r2SCAN+SOC run on BaAg₂SnS₂Se₂ in #5, Se-site Te, sublattice concentration 1/8 (remark: doubtful: it includes the strain energy of another functional's geometry) finished: substitution energy = 0.61 eV